Calculated properties

melt-quenched amorphous InGaZnO4 (quench rate 270 K/ps), Zn atom (bonded to 5 O; 2.93 Å from the defect) at interstitial H (charge +1; as a hydroxyl; nearest metals Ga at 2.5 Å, Ga at 2.6 Å, Ga at 2.7 Å, In at 2.8 Å and Zn at 2.8 Å) / DFT-r2SCAN (remark: such values missed their lab check; a learned potential made the glass) / nuclear quadrupole coupling constant C_Q of ⁶⁷Zn: -12.8 MHz / EFG asymmetry parameter η: 0.82